Computed values

Formula	Space group	Theory	Remark	ΔE_mix vs. Imm2 Al2Te3 and Imm2 Ga2Te3 [meV atom⁻¹]
ordered Al1.5Ga0.5Te3	P1	HSE	doubtful: it includes the strain energy of another functional's geometry	0.378
AlGa3Te6	P1	TPSSh	doubtful: it includes the strain energy of another functional's geometry	0.343